CaLaAsTe [R3m] | PBEsol | formation energy: -1.55 eV/atom
NbVFe [Imma] | optB88-vdW (remark: doubtful: it includes the strain energy of another functional's geometry) | formation energy: -0.18 eV/atom
K-Mg-Cd-Bi compound K2MgCdBi2 [P-4m2] | PET-OMAD-S (machine-learned potential) | formation energy: -0.42 eV/atom
Pt-Sn compound PtSn4 [Ccce] | optB88-vdW (remark: doubtful: it includes the strain energy of another functional's geometry) | formation energy: -0.26 eV/atom
sodium cadmium phosphide NaCdP [P6_3/mmc] | r2SCAN+rVV10+SOC | formation energy: -0.38 eV/atom
LiMg2Ir3Ni3Ga3 [Imm2] | BEEF-vdW | formation energy: -0.40 eV/atom
iron nickel sulfide FeNi3S4 [P-43m] | r2SCAN (remark: doubtful) | formation energy: -0.48 eV/atom
Ti-V-Bi compound Ti2VBi [P4/mmm] | RPA@r2SCAN | formation energy: -0.10 eV/atom